DFT results

- OH-terminated m-ZrO2(-111) (4.5 bridging OH nm⁻²), surface Zr atom (bonded to 6 O, and to O of the adsorbate; 1.8 Å below the adsorbate-free surface's top heavy atom) beside intact adsorbed MoO2Cl2, surface concentration Γ = 0.75 nm⁻²: HSE06 ΔSCF on r2SCAN+rVV10 geometries (remark: its lab check passed, but had no case like this; its calibration, in a metal, may not carry over; a bond of the surface opens; less sure for a transition metal in a compound) Zr 3d5/2 BE (vs. E_vac of the adsorbate-free surface, one-point calibration to experiment) 186.26 eV